{"formula": "BiAuF6", "sg": "Fm-3m", "xc": "PBEsol+D3(BJ)", "density of states within about 0.2 eV of the Fermi level [states/eV per atom]": 0.433}
{"formula": "Sc2InS", "sg": "P6_3/mmc, #194", "xc": "r²SCAN", "density of states within about 0.2 eV of the Fermi level [states/eV per atom]": 0.504, "shear modulus (Hill average) [GPa]": 50.68, "Young's modulus (Hill average) [GPa]": 126.0, "elastic constant C11 [GPa]": 135.0, "elastic constant C12 [GPa]": 42.14, "elastic constant C13 [GPa]": 59.58}
{"formula": "Fe3NiSi4", "sg": "R3, #146", "xc": "GGA-PBEsol", "density of states within about 0.2 eV of the Fermi level [states/eV per atom]": 0.496, "spin polarisation near the Fermi level [%]": -54.64, "largest spin moment on one atom [μB]": 0.652}
{"formula": "Ti3Sn2N5", "sg": "C2/m", "case": "-3% biaxial strain in the (010) plane", "xc": "r²SCAN", "density of states within about 0.2 eV of the Fermi level [states/eV per atom]": 0.417, "energy relative to the unstrained cell [meV/atom]": 19.93, "mean in-plane stress, positive in tension [GPa]": -9.169}
{"formula": "VCo2Pb", "sg": "Fm-3m", "xc": "r²SCAN", "density of states within about 0.2 eV of the Fermi level [states/eV per atom]": 0.618, "mean Fermi velocity [10⁵ m/s]": 1.839, "spin polarisation near the Fermi level [%]": 97.44, "largest spin moment on one atom [μB]": 1.177, "Poisson's ratio (Hill average)": 0.376, "longitudinal speed of sound in a polycrystal [km/s]": 4.587}
{"formula": "ErPdAs", "sg": "F-43m", "case": "on the lattice of ErPdSb", "xc": "HSE", "density of states within about 0.2 eV of the Fermi level [states/eV per atom]": 0.009, "largest spin moment on one atom [μB]": 2.985}
{"formula": "La2Pt3ZnSn4", "sg": "P-4m2, #115", "case": "+1.5% isotropic strain within the (001) plane", "xc": "GGA-PBEsol", "density of states within about 0.2 eV of the Fermi level [states/eV per atom]": 0.419, "mean in-plane stress, positive in tension [GPa]": 1.310}
{"formula": "Hf5Ga2Ge3", "sg": "R-3m, #166", "xc": "mBEEF", "density of states within about 0.2 eV of the Fermi level [states/eV per atom]": 0.434}
{"formula": "PbCdSe2", "sg": "P4/mmm, #123", "case": "at the lattice parameters of PbHgSe2", "xc": "HSE", "density of states within about 0.2 eV of the Fermi level [states/eV per atom]": 0.289}
{"formula": "Nb5Te4", "sg": "I4/m, #87", "case": "ε_biax = +1% in the (001) plane, all other strains zero", "xc": "r²SCAN", "density of states within about 0.2 eV of the Fermi level [states/eV per atom]": 0.571, "energy relative to the unstrained cell [meV/atom]": 2.627, "mean in-plane stress, positive in tension [GPa]": 2.128}
{"formula": "AgI4", "sg": "C2/m, #12", "xc": "LAK", "remark": "doubtful: the average over energy may be far from the value at the Fermi level itself, and can even change the other way", "density of states within about 0.2 eV of the Fermi level [states/eV per atom]": 0.427}
{"formula": "CoIrGeSi3", "sg": "R3m", "xc": "GGA-PBEsol", "density of states within about 0.2 eV of the Fermi level [states/eV per atom]": 0.349, "shear modulus (Hill average) [GPa]": 46.36, "Young's modulus (Hill average) [GPa]": 127.4, "elastic constant C11 [GPa]": 223.7, "elastic constant C12 [GPa]": 130.9, "elastic constant C13 [GPa]": 152.4}
{"formula": "Ga5NAs2Sb2", "sg": "R3m, #160", "xc": "HSE", "density of states within about 0.2 eV of the Fermi level [states/eV per atom]": 0.092}
{"formula": "NiAs-type niobium monosulfide", "case": "at 7.5 GPa", "xc": "r²SCAN", "density of states within about 0.2 eV of the Fermi level [states/eV per atom]": 0.632, "mean Fermi velocity [10⁵ m/s]": 5.487}
{"formula": "Pd3Mg", "sg": "I4/mmm, #139", "xc": "TM", "remark": "doubtful: the average over energy may be far from the value at the Fermi level itself, and can even change the other way", "density of states within about 0.2 eV of the Fermi level [states/eV per atom]": 0.705}
{"formula": "HfCo4Zn2Ge", "sg": "P4/mmm, #123", "xc": "GGA-PBEsol", "density of states within about 0.2 eV of the Fermi level [states/eV per atom]": 0.404, "shear modulus (Hill average) [GPa]": 80.49, "Young's modulus (Hill average) [GPa]": 212.3, "elastic constant C11 [GPa]": 315.0, "elastic constant C12 [GPa]": 98.91, "elastic constant C13 [GPa]": 173.7}
{"formula": "V3MoC4", "sg": "P4/mmm", "xc": "mBEEF", "density of states within about 0.2 eV of the Fermi level [states/eV per atom]": 0.526}
{"formula": "FeCo2Al4", "sg": "I4/mmm", "xc": "HSE", "remark": "doubtful", "density of states within about 0.2 eV of the Fermi level [states/eV per atom]": 0.131, "spin polarisation near the Fermi level [%]": -46.58, "largest spin moment on one atom [μB]": 2.143}
{"formula": "Fe2CoPt", "sg": "P-6m2, #187", "xc": "DFT-LDA", "density of states within about 0.2 eV of the Fermi level [states/eV per atom]": 1.203, "mean Fermi velocity [10⁵ m/s]": 2.402, "spin polarisation near the Fermi level [%]": -47.36, "largest spin moment on one atom [μB]": 2.551}
{"formula": "In4Bi", "sg": "P-3m1, #164", "case": "[0001]–[11-20] shear strain: +2.4%", "xc": "GGA-PBEsol", "density of states within about 0.2 eV of the Fermi level [states/eV per atom]": 0.422, "energy relative to the unstrained cell [meV/atom]": 0.644, "shear stress [GPa]": 0.296}
{"formula": "Cd6Au", "sg": "R-3, #148", "xc": "HSE12s", "density of states within about 0.2 eV of the Fermi level [states/eV per atom]": 0.312}
{"formula": "Ca2TcO4", "sg": "I4/mmm, #139", "xc": "r²SCAN", "density of states within about 0.2 eV of the Fermi level [states/eV per atom]": 0.284}
{"formula": "V2WC2", "sg": "Cmc21", "xc": "GGA-PBEsol", "density of states within about 0.2 eV of the Fermi level [states/eV per atom]": 0.553}
{"formula": "copper carbodiimide (CuCN2)", "sg": "P6_3/mmc, #194", "xc": "DFT-LDA", "density of states within about 0.2 eV of the Fermi level [states/eV per atom]": 0.714}
{"formula": "MoTiGaC", "sg": "P-3m1, #164", "xc": "r2SCAN+rVV10", "density of states within about 0.2 eV of the Fermi level [states/eV per atom]": 0.289}
{"formula": "Sc4RuCo", "sg": "I422", "case": "at 8 GPa", "xc": "HSE", "density of states within about 0.2 eV of the Fermi level [states/eV per atom]": 0.651}
{"formula": "PuRh3", "sg": "Pm-3m, #221", "xc": "MS-B86bl", "density of states within about 0.2 eV of the Fermi level [states/eV per atom]": 4.340, "mean Fermi velocity [10⁵ m/s]": 1.026}
{"formula": "PtNi2", "sg": "P-3m1, #164", "xc": "PBEsol+SOC", "density of states within about 0.2 eV of the Fermi level [states/eV per atom]": 1.577, "largest spin moment on one atom [μB]": 0.702, "largest orbital moment on one atom, in size [μB]": 0.057}
{"formula": "AsSb2Te4", "sg": "R-3m, #166", "xc": "TM", "density of states within about 0.2 eV of the Fermi level [states/eV per atom]": 0.525}
{"formula": "ZrPd3Ge2Si2", "sg": "Pm, #6", "xc": "GGA-PBEsol", "density of states within about 0.2 eV of the Fermi level [states/eV per atom]": 0.366, "shear modulus (Hill average) [GPa]": 31.60, "Young's modulus (Hill average) [GPa]": 88.06, "Poisson's ratio (Hill average)": 0.393, "longitudinal speed of sound in a polycrystal [km/s]": 4.723, "transverse speed of sound in a polycrystal [km/s]": 1.981}
{"formula": "infinite-layer SrCuO2", "sg": "P4/mmm, #123", "case": "-2.4% isotropic strain within the (100) plane", "xc": "LAK", "density of states within about 0.2 eV of the Fermi level [states/eV per atom]": 0.175, "mean Fermi velocity [10⁵ m/s]": 6.836}
{"formula": "Cu2RhAl3", "sg": "P4/mmm", "xc": "LDA+SOC", "density of states within about 0.2 eV of the Fermi level [states/eV per atom]": 0.359}